compound, symmetry, theory, mean atomic volume [Å³ per atom]
ordered Sn0.5Si0.5O2, "Cmmm, #65", rigid-ion Morse (force field), 10.1
ZnHg2S2Se, P1, DFT (PBEsol), 24.2